Simulation summary

Crystal; Case; Theory; Remark; Result
interface between In(101) and NaF(110); -; r²SCAN+rVV10 with HSE06 band edges; -; ΦBn 2.91 eV
In in place of Ga at the interface of Au(001) on GaAs(001); 1.56×10¹⁴ per cm²; r²SCAN; "an idealized interface; this method failed its lab check on Si and Ge"; "Schottky barrier height for electrons 0.62 eV; p-type Schottky barrier height 0.34 eV"
amorphous Tb0.8Mg0.2O1.4 on GaN; -; r²SCAN with hybrid band edges; "a learned potential made the glass; this method failed a lab check: barrier for electrons; 4f levels left out"; conduction band discontinuity (barrier for electrons) 1.151 eV
P42/ncm AuI(001) on Fm-3m BaS(100); -; r²SCAN+rVV10 with HSE06 band edges; -; "valence band lineup (AuI measured from BaS) 0.14 eV; conduction band lineup (AuI measured from BaS) -0.83 eV"
interface between Cu(111) and ThO₂(110); -; r²SCAN+rVV10; -; equilibrium interface separation deq 2.41 Å
β-Al₁.₂₅Ga₀.₇₅O₃–β-AlGaO₃ heterointerface on a (2̄01) β-Al₀.₇₅Ga₁.₂₅O₃ substrate; -; a dielectric-dependent hybrid + SOC; -; "conduction band lineup (β-AlGaO₃ measured from β-Al₁.₂₅Ga₀.₇₅O₃) -0.212 eV; calculated bandgap of β-Al₁.₂₅Ga₀.₇₅O₃ 6.578 eV; calculated bandgap of β-AlGaO₃ 6.275 eV"
PdV gate on a-ZrO₂; -; r²SCAN; "a learned potential made the glass; this method failed a lab check: effective work function on HfO₂"; effective work function of the metal on the dielectric 4.240 eV
Si→Te substitution at the CoSi₂(001)/Si(001) interface (7-fold coordination model); 1.69×10¹⁴ per cm²; HSE; "a lone dopant may differ; an idealized interface; the same calculation in r2SCAN failed its lab check"; ΔΦBn (doped − undoped) -0.08 eV
Ag(001) on ZrO2(110) (polar orthorhombic hafnia structure); -; r²SCAN+rVV10 with HSE06 band edges; -; ΦBn 2.20 eV
I-42d CdSnP2(100) on F-43m GaAs(100), fit 2; -; r²SCAN+rVV10 with dielectric-dependent hybrid r²SCAN band edges; not checked against measurements; "valence band lineup (CdSnP₂ measured from GaAs) -0.33 eV; conduction band lineup (CdSnP₂ measured from GaAs) -0.39 eV"
crystalline NbTaC₂ gate on a-ZrO₂, interfacial oxygen 2 nm⁻²; -; r²SCAN with HSE06 band edges; "a learned potential made the glass; doubtful"; ΦBp 3.218 eV
interface between CuAu(101) and TaB(111); -; r²SCAN+rVV10; -; "work of separation W_sep 3.27 J/m²; work of adhesion (capped at twice the metal surface energy) 2.81 J/m²; Young contact angle θY 0 °; equilibrium interface separation deq 1.81 Å"
interface between CuPd(110) and NaTaO₃(010); -; r²SCAN+rVV10; -; equilibrium interface separation deq 2.08 Å
P31c Si3N4(10-10) on I-42d CuBSe2(101); -; r²SCAN+rVV10; -; "work of separation W_sep 1.39 J/m²; shortest interatomic distance across the interface 1.87 Å; interface dipole barrier 0.53 eV"
HfSi on CdS(0001); -; r²SCAN; -; interfacial energy -0.31 J/m²
BeTe(110)/CuGaSe₂(110) interface, coincidence cell 3; -; r²SCAN+rVV10; this method missed its lab check; "valence band lineup (BeTe measured from CuGaSe₂) -0.20 eV; conduction band lineup (BeTe measured from CuGaSe₂) 1.26 eV"
LaPd₃ contact on ZnO(0001); -; r²SCAN; -; interfacial energy -2.15 J/m²
CuAu(101) on Li2O(111) (antifluorite structure); -; r²SCAN+rVV10 with HSE06 band edges; -; ΦBn 5.19 eV
gallium replacing silicon at the interface between TiSi(111) and Si(001); 0.56×10¹⁴ per cm²; r²SCAN; "the reference site may not be converged; an idealized interface; this method failed its lab check"; "dopant segregation energy (interface minus Si bulk) -0.88 eV; bulk-to-interface segregation energy ΔE_seg (TiSi bulk reference) -0.70 eV"
Pnma TiSi(210) on Fddd TiSi2(111); -; r²SCAN+rVV10; -; "work of separation W_sep 2.63 J/m²; shortest interatomic distance across the interface 2.38 Å; work function difference (TiSi minus TiSi₂) -0.14 eV"
monolayer α-In2Se3 (octahedral In down) on Re(0001); -; r²SCAN+rVV10; the sheet didn't stay whole; "unrelaxed separation energy per unit area 2.620 J/m²; interfacial separation d_int 2.11 Å; contact work function 5.208 eV; VL shift on addition of the two-dimensional layer -0.912 eV"
iron in ruthenium at 800 K; -; r²SCAN; -; "grain-boundary segregation free energy ΔG_seg -0.357 eV; solute segregation energy at the strongest trapping site -0.449 eV; solute misfit volume -1.181 Å³"
amorphous Tm0.8Ti0.2O1.6 on GaN; -; r²SCAN; a learned potential made the glass; "dielectric layer mass density 8.023 g/cm3; optical dielectric constant of the insulator 3.973"
P3121 GeO2(10-10) on Cmce LaOS(110); -; r²SCAN+rVV10 with HSE06 band edges; -; "valence band lineup (GeO₂ measured from LaOS) -4.72 eV; conduction band lineup (GeO₂ measured from LaOS) -1.80 eV"
AlInP₂(112) [zincblende (110)]/HgCdTe₂(100) [zincblende (110)] interface; -; r²SCAN+rVV10 with HSE06 band edges; -; "valence band lineup (AlInP₂ measured from HgCdTe₂) -0.39 eV; conduction band lineup (AlInP₂ measured from HgCdTe₂) 1.36 eV"
CuZn on diamond(111); -; r²SCAN; -; interfacial energy 3.48 J/m²
P4/mbm Hf3Si2(110) on Cmc21 Sr2Nb2O7(010); -; r²SCAN+rVV10 with HSE06 band edges; this method failed a lab check: a barrier's change between two metals on one substrate; "ΦBn -0.01 eV; ΦBp 4.06 eV"
Ti(0001) on SiC(10−10) (4H structure); -; r²SCAN+rVV10; -; equilibrium interface separation deq 1.47 Å
Hg₀.₃₁₂₅Mg₀.₆₈₇₅Se–InP heterointerface on a (110) InP substrate; -; HSE06 + SOC; this method failed a lab check: barrier for electrons; conduction band lineup (InP measured from Hg₀.₃₁₂₅Mg₀.₆₈₇₅Se) 0.041 eV
Ni₃S₂(011̄2)/Cu₂SiSe₃(010) junction; -; r²SCAN+rVV10; this method failed a lab check: work of separation; work of separation W_sep 1.93 J/m²
Fd-3m La2Hf2O7(110) on P63/mmc Ti(0001); -; r²SCAN+rVV10; "an idealized interface; this method failed its lab check"; "reciprocal of the relaxed-ion interface capacitance per unit area -0.1 m²/F; relaxed-ion EOT penalty 0.0 Å"
LaZn(110)/Cs₂HgO₂(001) junction; -; r²SCAN+rVV10; -; "shortest interatomic distance across the interface 2.16 Å; interface dipole barrier 2.33 eV"